First-principles data

Within ωB97M-V//ωB97X-D3(BJ), gaseous PO (name: phosphorus monoxide) is found to have a change in cation energy upon geometry optimization from the neutral structure of -0.12 eV and a negative-ion energy change on relaxing from the neutral's geometry of -0.09 eV. Within ωB97M-V//ωB97X-D3(BJ), gaseous GeCl3Br (name: bromotrichlorogermane) is found to have a change in cation energy upon geometry optimization from the neutral structure of -0.57 eV and a negative-ion energy change on relaxing from the neutral's geometry of -1.21 eV. gaseous AlH2(NEtMe) (name: (ethylmethylamido)dihydridoaluminium) was studied in ωB97M-V//ωB97X-D3(BJ), where its change in cation energy upon geometry optimization from the neutral structure equals -0.40 eV. Within ωB97M-V//ωB97X-D3(BJ), gaseous MoO2Cl(OMe) (name: chloro(methoxo)dioxomolybdenum) is found to have a change in cation energy upon geometry optimization from the neutral structure of -0.60 eV and a negative-ion energy change on relaxing from the neutral's geometry of -0.92 eV. gaseous WO2Br2 (name: dibromodioxotungsten) was studied in ωB97M-V//ωB97X-D3(BJ), where its change in cation energy upon geometry optimization from the neutral structure equals -0.27 eV and its negative-ion energy change on relaxing from the neutral's geometry equals -0.56 eV. Within ωB97M-V//ωB97X-D3(BJ), gaseous OsCp2 (name: bis(cyclopentadienyl)osmium) is found to have a change in cation energy upon geometry optimization from the neutral structure of -0.16 eV. Within ωB97M-V//ωB97X-D3(BJ), gaseous Hf(NEt2)2 (name: bis(diethylamido)hafnium) is found to have a positive-ion energy change on relaxing from the neutral's geometry (ion undergoes rearrangement) of -0.77 eV. gaseous GeMeBr (name: bromo(methyl)germanium) was studied in ωB97M-V//ωB97X-D3(BJ), where its change in cation energy upon geometry optimization from the neutral structure equals -0.35 eV and its negative-ion energy change on relaxing from the neutral's geometry equals -0.18 eV. gaseous MoCl3(PMe3)2 (name: trichlorobis(trimethylphosphine)molybdenum) was studied in ωB97M-V//ωB97X-D3(BJ), where its change in cation energy upon geometry optimization from the neutral structure equals -0.86 eV and its negative-ion energy change on relaxing from the neutral's geometry equals -0.41 eV. Within ωB97M-V//ωB97X-D3(BJ), gaseous HfHCl (name: chlorohydridohafnium) (remark: spin-contaminated) is found to have a change in cation energy upon geometry optimization from the neutral structure of -0.41 eV and a negative-ion energy change on relaxing from the neutral's geometry of -0.15 eV. gaseous Se(OMe) (name: methoxoselenium) was studied in ωB97M-V//ωB97X-D3(BJ), where its change in cation energy upon geometry optimization from the neutral structure equals -0.18 eV and its negative-ion energy change on relaxing from the neutral's geometry equals -0.19 eV. Within ωB97M-V//ωB97X-D3(BJ), gaseous Ge(O)Me2 (name: dimethyloxogermanium) is found to have a change in cation energy upon geometry optimization from the neutral structure of -0.34 eV. gaseous OH (name: hydroxyl radical) was studied in ωB97M-V//ωB97X-D3(BJ), where its change in cation energy upon geometry optimization from the neutral structure equals -0.07 eV and its negative-ion energy change on relaxing from the neutral's geometry equals 0.00 eV. gaseous AlMe(NH2) (name: amido(methyl)aluminium) was studied in ωB97M-V//ωB97X-D3(BJ), where its change in cation energy upon geometry optimization from the neutral structure equals -0.92 eV and its negative-ion energy change on relaxing from the neutral's geometry equals -0.26 eV. gaseous GaO2 (name: gallium dioxide) was studied in ωB97M-V//ωB97X-D3(BJ) (remark: a ground state's spin is unsure), where its change in cation energy upon geometry optimization from the neutral structure equals -0.18 eV. gaseous InH3 (name: indium trihydride) was studied in ωB97M-V//ωB97X-D3(BJ), where its cation ΔE<sub>relax</sub> (neutral geometry → loosely bound fragments) equals -1.03 eV and its negative-ion energy change on relaxing from the neutral's geometry equals -0.19 eV. Within ωB97M-V//ωB97X-D3(BJ), gaseous Mn(allyl)2 (name: bis(allyl)manganese) (remark: a ground state's spin is unsure) is found to have a positive-ion energy change on relaxing from the neutral's geometry (ion undergoes rearrangement) of -0.49 eV. Within ωB97M-V//ωB97X-D3(BJ), gaseous B(NH2) (name: amidoboron) is found to have a change in cation energy upon geometry optimization from the neutral structure of -0.11 eV. gaseous Zn(SiCl3)Cl (name: chloro(trichlorosilyl)zinc) was studied in ωB97M-V//ωB97X-D3(BJ), where its change in cation energy upon geometry optimization from the neutral structure equals -0.61 eV and its negative-ion energy change on relaxing from the neutral's geometry equals -1.12 eV. Within ωB97M-V//ωB97X-D3(BJ), gaseous SiEt2Cl (name: chlorodiethylsilicon) is found to have a change in cation energy upon geometry optimization from the neutral structure of -1.11 eV and a negative-ion energy change on relaxing from the neutral's geometry of -0.77 eV. Within ωB97M-V//ωB97X-D3(BJ), gaseous GeF4(thf) (name: tetrafluoro(tetrahydrofuran)germanium) is found to have a cation ΔE<sub>relax</sub> (neutral geometry → loosely bound fragments) of -1.49 eV. Within ωB97M-V//ωB97X-D3(BJ), gaseous HfMeCl (name: chloro(methyl)hafnium) is found to have a change in cation energy upon geometry optimization from the neutral structure of -0.34 eV and a negative-ion energy change on relaxing from the neutral's geometry of -0.12 eV. gaseous SiF4(py) (name: tetrafluoro(pyridine)silicon) was studied in ωB97M-V//ωB97X-D3(BJ), where its cation ΔE<sub>relax</sub> (neutral geometry → loosely bound fragments) equals -1.12 eV and its negative-ion energy change on relaxing from the neutral's geometry equals -0.61 eV. gaseous GaMe2(NHtBu) (name: (tert-butylamido)dimethylgallium) was studied in ωB97M-V//ωB97X-D3(BJ), where its change in cation energy upon geometry optimization from the neutral structure equals -0.56 eV.